Computed values

compound, system, functional, remark, length of the newly formed Ge-H bond in the product [Å]
mono-Cl-terminated Ge(100)-(2×1) (one Cl bonded to each dimer atom), "etch step H(g) → H (on its neighbour Ge), with the surface's Ge-Ge parted (the first reaction of H• near the Ge-Ge back bond of (*Ge)2(*GeCl)GeCl), 1.28 nm² cell", r2SCAN+rVV10, -, 1.55
Si0.5Ge0.5(100)(2×1) with one H per dimer atom, "etch step (*Ge)Ge(OH)3 + H2O(g) + H2O(g) → *GeH + Ge(OH)4(g) + H2O(g) (H2O breaking the last Ge-Ge back bond, with a second H2O as the proton's relay; once the site has reacted with 2 H2O), 1.22 nm² cell", r2SCAN+rVV10, one random arrangement of the alloy, 1.53